HISS gives an interstitial O atom near the interface of a HfO2 layer on Ge(001) (5.9 Å into the amorphous HfO2 from interface 1, the upper (001) face of Ge against HfO2, bonded to 3 Hf + 1 O at charge 0, bonded to 3 Hf at charge -2) (remark: one site in one model; one charge is only metastable; the same calculation in HSE06 missed its lab check) a Fermi energy relative to the Ge VBM at which charge states 0 and -1 are equally stable of 1.06 eV. HISS gives a germanium vacancy (V_Ge) in the vicinity of the Ge(001)-GeO2 interface (z = 0.1 Å into a-GeO2 (z = 0 at interface 2), bonding neighbors: 1 Ge, 3 O) (remark: one site in one model; one charge is only metastable; includes a wider rearrangement of the stack; the carrier is trapped on other atoms nearby; not converged with the cell's size; the same calculation in HSE06 missed its lab check) a Fermi energy relative to the Ge VBM at which charge states +2 and +1 are equally stable of -0.26 eV and a Fermi energy relative to the Ge VBM at which charge states +1 and 0 are equally stable of -0.76 eV. r2SCAN gives a Si vacancy near the interface of pseudomorphic Ge on Si(001) (3.4 Å on the Si side of interface 1, site bonded to 4 Si atoms) (remark: one site in one model; one charge is only metastable; a nearby site is lower; a lower state of another sort isn't counted; the defect moves or rebonds away from this site; the same calculation in HSE06 missed its lab check) a Fermi energy relative to the Ge VBM at which charge states 0 and -1 are equally stable of -0.34 eV and a Fermi energy relative to the Ge VBM at which charge states -1 and -2 are equally stable of -0.31 eV. TASK predicts that a threefold-coordinated Ge site (two Ge neighbors, one O neighbor) with Cl added to its dangling bond near the Al2O3/Ge(001) boundary (0.2 Å from the bottom Al2O3/Ge(001) interface (interface 2), on the Ge side) (remark: one site in one model; one charge is only metastable; a lower structure may be missing; the same calculation in HSE06 missed its lab check) has a Fermi energy relative to the Ge VBM at which charge states 0 and -1 are equally stable of 0.92 eV, a Fermi energy relative to the Ge VBM at which charge states 0 and -2 are equally stable of 0.87 eV and a Fermi energy relative to the Ge VBM at which charge states -1 and -2 are equally stable of 0.81 eV. TASK predicts that a germanium vacancy (V_Ge) in the vicinity of the Ge(001)-SiO2 interface (0.8 Å into the Ge from interface 1, at a site bonded to 2 Ge + 2 O) (remark: one site in one model; includes a wider rearrangement of the stack; the carrier is trapped on other atoms nearby; not converged with the cell's size; the same calculation in HSE06 missed its lab check) has a Fermi energy relative to the Ge VBM at which charge states 0 and -1 are equally stable of 0.11 eV.